Task: estimate the HSE06 on r2SCAN geometries result for an O atom (bonded to 3 In and 1 Zn; 3.16 Å from the defect) at an O vacancy (charge 0; the missing O was bonded to 1 In and 3 Zn; nearest metals In at 1.5 Å, Zn at 1.5 Å, Zn at 2.4 Å, Zn at 2.9 Å and In at 3.5 Å) in non-crystalline In–Ga–Zn oxide with [In]:[Ga]:[Zn] = 5:1:6 (remark: such values missed their lab check; a learned potential made the glass; it may ionize in a larger cell).
Answer: quadrupole coupling C_Q of ¹⁷O 2.64 MHz

Q: What does HSE06 hybrid DFT give for a Na dopant on a Zr site (Na_{Zr}) in triclinic ordered Hf0.5Zr0.5O2 (P-1, #2) (alloy with ordered site occupancies) (remark: the host's gap may be too narrow)?
A: The transition level above valence band (+1/0) is 0.74 eV, the transition level below conduction band (+1/0) is 4.71 eV, the transition level above valence band (0/-1) is 1.52 eV, the transition level below conduction band (0/-1) is 3.93 eV, the transition level above valence band (-1/-3) is 1.63 eV and the transition level below conduction band (-1/-3) is 3.82 eV.